DFT results

amorphous InGaZnO4, O atom (bonded to 3 Ga; 3.14 Å from the defect) at interstitial H (charge +1; as a hydroxyl; nearest metals Ga at 2.5 Å, Zn at 2.5 Å, Zn at 2.5 Å, Zn at 2.6 Å and Ga at 3.0 Å)
functional: LAK on r²SCAN geometries
remark: such values missed their lab check; a learned potential made the glass
C_Q (e²qQ/h) of ¹⁷O: 5.30 MHz